{"compound": "Ga at the Σ5 (001) twist GB in fcc Cu", "system": "most stable site, one solute atom per 0.64 nm²", "method": "r²SCAN", "shortest Ga-Cu distance from the solute [Å]": 2.62, "Bader charge of the Ga solute [e]": 0.27, "Voronoi volume of the Ga solute [Å³]": 13.3}
{"compound": "sinoite (disilicon dinitride oxide)", "system": "Co-on-Si substitution, charge -1, spin 2, about C1 symmetry, nucleus: Co with 1 O at 1.79 Å and 3 N at 1.88 Å, part of the defect and with the most spin", "method": "r2SCAN on HSE06 geometries", "remark": "not checked against measurements", "quadrupole coupling eQVzz/h of ⁵⁹Co [MHz]": 157}
{"compound": "niobium(III) nitride (NbN)", "space_group": "#225", "system": "in tension along [211], other stresses relaxed", "method": "r²SCAN", "remark": "in r2SCAN the structure is unstable, or nearly so, even before it's strained", "volume change (at 1% tensile strain) [%]": 0.2, "volume change (at 2.5% tensile strain) [%]": 0.6, "volume change (at 5% tensile strain) [%]": 1.3, "volume change (at 7.5% tensile strain) [%]": 1.9, "volume change (at 10% tensile strain) [%]": 2.2, "volume change (at 12.5% tensile strain) [%]": 2.7}
{"compound": "molybdenum monophosphide (MoP)", "space_group": "#187", "system": "C hopping between interstitial positions, in the slowest direction, along [001]", "method": "r2SCAN+rVV10 + harmonic transition-state theory on rescaled r2SCAN geometries and vibrations", "remark": "not checked against measurements; most of the impurity would be trapped at vacancies, so a measured diffusivity would be lower", "log10 of the diffusivity in m²/s (100 °C)": -30.7, "log10 of the diffusivity in m²/s (400 °C)": -19.6, "log10 of the diffusivity in m²/s (800 °C)": -14.4, "activation energy of diffusion (Arrhenius slope at 400 °C) [eV]": 1.84, "log10 of the diffusion prefactor D0 in m²/s (400 °C)": -5.8}
{"compound": "the aqueous cleavage of the Y-O bond of YF2(H2O)-OY(OH)2(H2O) (a cluster model of Y2O3) by H2O2 (keeping its O-O bond)", "system": "3 further explicit waters, etchant at 1 mol/L, a path on which the metal first binds the new group", "method": "r2SCAN-D4/SMD//B3LYP-D4", "remark": "this method missed its lab check; in ωB97M-V/SMD it lies below a neighboring minimum, so is no barrier from that side; includes the metal's uptake of water; the metal may hold too few waters; forms with a further bridge, which can be much lower, were left out", "Gibbs energy of the second transition state relative to the separated reactants (H transfer, 25 °C) [kJ/mol]": -93.8, "Gibbs energy of the third transition state relative to the separated reactants (H transfer, 25 °C) [kJ/mol]": -109.6}
{"compound": "unsupported (101) nanosheet comprising 5 cationic layers of t-HfO2 (P42/nmc)", "system": "indexed on a 3.6 × 3.6 × 5.2 Å cell, with 4 × (O added as a peroxide) on each face per 45 Å² cell", "method": "r2SCAN+rVV10", "remark": "not checked against measurements; it may have no barrier to the lower form; only metastable; the k-mesh can miss a band edge", "ionisation energy (mean of both faces) [eV]": 7.73, "electron affinity (mean of both faces) [eV]": 4.14}
{"compound": "bare β-Si3N4(0001)", "system": "reaction AlMe2* → AlMe* + Me* (further dissociation; following AlMe3 → AlMe2* + Me*; the grafted Al is bonded to three N and one Si of the surface), 1.50 nm² cell", "method": "rev-vdW-DF2//r2SCAN+rVV10", "remark": "not checked against measurements; a ligand had already left the adsorbed group, unlike in the equation; the starting fragment isn't quite the equation's", "reaction energy [eV]": 0.22, "reaction energy (to the product, at the best site found) [eV]": -1.20}
{"compound": "amorphous In-Zn-O with In:Zn = 1:1", "system": "O atom (of a hydroxyl; neighbours In at 2.19 Å (which has 5 O), In at 2.27 Å (6 O), In at 2.29 Å (6 O); H at 0.987 Å; 0.99 Å from the defect) at interstitial H (charge +1; as a hydroxyl; nearest metals In at 2.6 Å, In at 2.7 Å, In at 2.8 Å, Zn at 3.0 Å and In at 3.1 Å), 1 eV broadening, energy scale calibrated to ZnO's measured peak", "method": "LAK with a full core hole on r2SCAN geometries", "remark": "not checked against measurements; a learned potential made the glass", "peak cross-section of the O K-edge absorption (1st of 3 peaks) [Mb]": 0.64, "peak cross-section of the O K-edge absorption (2nd of 3 peaks) [Mb]": 1.08, "peak cross-section of the O K-edge absorption (3rd of 3 peaks) [Mb]": 1.14}
{"compound": "V_N–2H complex near the Si3N4/Si(001) interface", "system": "3.7 Å into the amorphous Si3N4 from interface 1", "method": "HISS", "remark": "one site in one model; shallow levels aren't counted; the passivant doesn't stay bonded at the defect; the defect moves or rebonds away from this site", "stable charge with the Fermi level at the VBM of Si [e]": 1, "stable charge with the Fermi level at the CBM of Si [e]": -1}
{"compound": "a single Rh adatom on one layer of pseudomorphic Co on Rh(111)", "method": "r2SCAN+rVV10", "remark": "this method missed its lab check on metal adatoms; it's partly embedded in the top layer; the added element's arrangement is assumed", "adsorption energy from the free atom (negative if bound) [eV]": -5.232}
{"compound": "Ru(CO)5* dissociation into Ru(CO)4* and CO* on Ru(0001)", "method": "harmonic transition-state theory on optB88-vdW//rev-vdW-DF2", "remark": "the same calculation in rev-vdW-DF2 missed its lab check on barriers; a ligand is bound by another atom than usual; it probably has a faster way to split", "log10 of the forward rate constant in s⁻¹ (200 °C)": 12.8, "log10 of the forward rate constant in s⁻¹ (300 °C)": 12.8, "log10 of the forward rate constant in s⁻¹ (400 °C)": 12.8}
{"compound": "MgO:Cd (rock salt, 8 Cd_Mg in 16 f.u.)", "system": "one quasi-random cell, stress-free, space group P1", "method": "r2SCAN+rVV10", "remark": "not checked against measurements", "theoretical band gap [eV]": 1.13}
{"compound": "HfZrO4", "space_group": "Pc", "system": "Sb on Hf's site, net spin 1 μB at charge -2 and 0 μB at charge -3, in a metastable form at charge -2", "method": "HSE06 + one-dimensional multiphonon theory", "remark": "one charge is never the lowest (negative U); the same atoms are lower as another defect; such values missed their lab check badly, and real capture can be far faster", "direct multiphonon capture cross-section at 300 K (electron capture at charge -2) [cm²]": 7.9e-19, "direct multiphonon capture cross-section at 150 K (electron capture at charge -2) [cm²]": 9.1e-20, "direct multiphonon capture cross-section at 450 K (electron capture at charge -2) [cm²]": 2e-18, "direct multiphonon capture coefficient at 300 K (electron capture at charge -2) [cm³/s]": 6.9e-12, "activation energy of the capture cross-section near 300 K (electron capture at charge -2) [eV]": 0.07}
{"compound": "α-cristobalite SiO2(101) with 4.9 single silanols per nm²", "system": "band of the Si-O stretch of OH bonded to Si (mixed with the bend of OH bonded to Si; motion of the slab's own bonds; the higher in wavenumber of 2 such; 6 modes per cell) at the reacting site before the step O-HfCl3* + Me2NNH2 → O-HfCl2(NHNMe2)* + HCl (earlier: HfCl4 binds at O-H and loses Cl as HCl), 1.6 nm² cell", "method": "PBEsol", "mean length of the stretching bonds [Å]": 1.636}
{"compound": "antipolar orthorhombic (Pbca) ZrO2 with La on 6.25% of the cation sites and compensating vacancies on 1.56% of the O sites", "system": "clamped to the polar phase's (001) plane at 0% biaxial strain, in its own lowest orientation, one quasi-random Zr30La2O63 cell", "method": "r2SCAN+rVV10", "remark": "not checked against measurements", "energy relative to the polar Pca21 film [meV per formula unit]": -5.2}
{"compound": "gas-phase ion-pair formation e⁻ + NbF5(SMe2) → NbF5⁻ + Me2S⁺ + e⁻", "method": "ωB97M-V//ωB97X-D3(BJ)", "remark": "not checked against measurements", "thermochemical threshold energy at 0 K [eV]": 7.51}
{"compound": "single H atom adsorbed on clean InP(110)", "method": "r2SCAN+rVV10", "remark": "this method missed its lab check on barriers", "hopping diffusion barrier in the easiest direction [eV]": 1.313, "hopping diffusion barrier in the second easiest direction [eV]": 1.467}
{"compound": "aqueous [Pt(C2H6NO)(OH)3(H2O)]", "system": "octahedral, singlet, ligand bound by 1 alcohol O and 1 amine N; ligand, in any protonation state: ethanolamine", "method": "B3LYP-D4/C-PCM with 12 explicit outer waters", "mean bond length from Pt to the ligand's alcohol O [Å]": 1.985, "mean bond length from Pt to the ligand's amine N [Å]": 2.062, "mean bond length from Pt to hydroxide [Å]": 2.024, "mean bond length from Pt to water [Å]": 2.091, "number of hydrogen bonds donated to the outer waters": 6, "number of hydrogen bonds accepted from the outer waters": 7}
{"compound": "initially bare 4H-SiC(11-20), after adsorbing 3.7 I per nm²", "system": "1.07 nm² cell", "method": "RPBE//r2SCAN+rVV10", "remark": "r2SCAN+rVV10 missed its lab check on level shifts", "shift of the vacuum level from the unmodified surface (against the potential deep in the slab) [eV]": -0.22}
{"compound": "Ta(110) with a terrace Br coverage of 3.3 nm⁻²", "system": "etch step *TaBr + *Br → TaBr2(g) (the Ta is an adatom, and takes Br from the terrace), 1.23 nm² cell", "method": "r2SCAN+rVV10", "remark": "the open-shell product is less sure", "zero-point correction to the reaction energy (to the separated products) [eV]": -0.04}
{"compound": "Dy2O3", "space_group": "Ia-3", "system": "interstitial Ti, in the growth that favours it most, with chemical potentials relative to the elements of 0 eV for Ti", "method": "r2SCAN with HSE06 band edges", "remark": "a lower state may be missing; the guest's 4f shell is frozen; not checked against measurements", "formation energy with Fermi level at valence band top (charge +2) [eV]": -5.28, "formation energy with Fermi level at valence band top (charge +1) [eV]": -1.27, "formation energy with Fermi level at valence band top (charge 0) [eV]": 3.96, "formation energy with Fermi level at valence band top (charge -2) [eV]": 15.42}
{"compound": "P4mm KNbO3(001) ferroelectric capacitor with SrO-terminated SrMoO3(001) top and bottom electrodes in short circuit", "system": "17 cation planes thick, ending in NbO2, cubic perovskite SrMoO3 strained to fit the film, started as one domain, polarity named as it started", "method": "LDA on r2SCAN+rVV10 geometries", "remark": "not checked against measurements; the film split into two opposed domains, so its polarization and field are only means; sensitive to the k-mesh; carriers spilled into the film in r2SCAN+rVV10, so barriers and fields reflect a pinned band edge, not the interface; rough, as the potential in the film isn't linear", "out-of-plane electric field in the film (negative if it opposes the polarization) [MV/cm]": 0.0}
{"compound": "Ga2O3 in the amorphous state", "system": "O atom (bonded to 3 Ga; 3.11 Å from the defect) at an O vacancy holding one H (charge +1; as H on metal; the missing O was bonded to 3 Ga; nearest metals Ga at 1.6 Å, Ga at 2.8 Å, Ga at 3.0 Å, Ga at 3.1 Å and Ga at 3.3 Å)", "method": "r²SCAN", "remark": "not checked against measurements; a learned potential made the glass; without the cell's charged background, about 0.2 eV higher per unit of positive charge; with the core hole its sign may differ", "initial-state O 1s binding-energy shift (relative to its element's mean in the defect-free film) [eV]": 0.66, "initial-state O 1s binding-energy shift (relative to the same atom without the defect) [eV]": 0.29}
{"compound": "cubic ZnS (F-43m) with Br on 3.12% of the S sites (8.0×10²⁰ cm⁻³)", "system": "periodic array of neutral dopants, at the undoped r2SCAN lattice, no spin-orbit coupling", "method": "TASK on r2SCAN geometries", "remark": "the same calculation in HSE06 missed its lab check", "theoretical change in the band gap on doping (between the host-like band edges) [eV]": -0.055}
{"compound": "an O vacancy with added 2 H near the interface of amorphous HfO2 on amorphous SiO2 (model 2)", "system": "0.3 Å into the amorphous HfO2 from interface 1", "method": "TASK", "remark": "one site in one model; includes a wider rearrangement of the stack; its depth differs with its charge; the same calculation in HSE06 missed its lab check", "transition level above valence band of amorphous HfO2 (+2/0) [eV]": 2.75}
{"compound": "wurtzite GaN", "space_group": "P63mc", "system": "Sc on Ga's site next to a vacancy of Ga, charge -1, spin 1, about Cs symmetry, nucleus: Ga with 4 N at 1.92 to 1.95 Å, 1.92 Å from the atom with the most spin, mean of 2 alike", "method": "HSE06", "remark": "the isotropic part lacks core polarization", "isotropic ⁶⁹Ga hyperfine coupling a [MHz]": -51.7, "axial ⁶⁹Ga hyperfine coupling b (A∥ = a + 2b) [MHz]": 0.50}
{"compound": "MgZnO2 (Pmc21) with 6.25% of the Zn sites occupied by W (1.3×10²¹ cm⁻³)", "system": "ordered alloy, periodic array of neutral dopants, at the undoped r2SCAN lattice, site symmetry 1, no spin-orbit coupling", "method": "TASK on r2SCAN geometries", "remark": "not checked against measurements; another form is close in energy, and other methods may prefer it", "theoretical mean energy of the minority-spin impurity band in the gap (above the valence band edge) [eV]": 2.48, "theoretical bottom of the minority-spin impurity band in the gap (above the valence band edge) [eV]": 2.33, "theoretical top of the minority-spin impurity band in the gap (above the valence band edge) [eV]": 2.52, "filling of the minority-spin impurity band in the gap [%]": 100, "share on W of the minority-spin impurity band in the gap [%]": 25, "share on W's neighbors of the minority-spin impurity band in the gap [%]": 16}
{"compound": "Ti2AlC", "space_group": "#194", "system": "MAX-phase structure, in tension along [2-1-10], other stresses relaxed", "method": "r²SCAN", "true tensile stress (at 1% tensile strain) [GPa]": 2.94, "true tensile stress (at 2.5% tensile strain) [GPa]": 7.06, "true tensile stress (at 5% tensile strain) [GPa]": 13.2, "true tensile stress (at 7.5% tensile strain) [GPa]": 18.5, "true tensile stress (at 10% tensile strain) [GPa]": 23.0, "true tensile stress (at 12.5% tensile strain) [GPa]": 26.7}
{"compound": "amorphous phase of In-Ga-Zn-O with 2:3:1 cation stoichiometry", "system": "In atom (bonded to 6 O; 2.82 Å from the defect) at an O vacancy holding two H (charge +2; as one H on metal and a hydroxyl; the missing O was bonded to 2 In and 1 Ga; nearest metals Ga at 1.8 Å, In at 2.1 Å, In at 2.5 Å, Ga at 2.9 Å and Zn at 3.1 Å)", "method": "HSE06 on r2SCAN geometries", "remark": "such values missed their lab check, which had only other elements; a learned potential made the glass", "quadrupole coupling C_Q of ¹¹⁵In [MHz]": 225}
{"compound": "decomposition of Ta(CH3)3Cl2* to Ta(CH2)(CH3)2Cl2* + H* over silicon-terminated TaSi2(10-12) with preadsorbed tantalum (17.7 atoms/nm²)", "system": "1.53 nm² cell", "method": "r2SCAN+rVV10//rev-vdW-DF2", "remark": "the same calculation in rev-vdW-DF2 missed its lab check on clean surfaces' barriers; the surface itself rearranges; it may split as it lands; the layer has a lower arrangement that the search missed", "activation barrier from the adsorbed reactant [eV]": 0.63}
{"compound": "non-polar orthorhombic (Pbcn) HfO2 with La on 6.25% of the cation sites and compensating vacancies on 1.56% of the O sites, with the dopants filling adjacent cation planes in turn, normal to the polar phase's b axis", "system": "stress-free, Hf30La2O63 cell", "method": "r2SCAN+rVV10", "effective coordination number of La": 6.5, "mean bond length of La [Å]": 2.415, "effective coordination number of Hf": 5.8, "mean bond length of Hf [Å]": 2.082, "effective coordination number of O": 2.9, "mean bond length of O [Å]": 2.089}
{"compound": "rutile germanium(IV) oxide", "system": "As-As pair (As_{Ge}–As_{Ge}), in its lowest form at each charge", "method": "r²SCAN", "remark": "not checked against measurements", "lowest principal value of the elastic dipole (positive if it expands the crystal) (charge 0) [eV]": 10.2, "middle principal value of the elastic dipole (positive if it expands the crystal) (charge 0) [eV]": 15.6, "highest principal value of the elastic dipole (positive if it expands the crystal) (charge 0) [eV]": 21.8}